First-principles data

formula, space group, method, reflectance at a wavelength of 450 nm [%], reflectance at a wavelength of 550 nm [%], reflectance at a wavelength of 633 nm [%], reflectance at a wavelength of 650 nm [%]
NiRhZn3, Cmcm, DFT (r2SCAN), 50, 57, 57, 58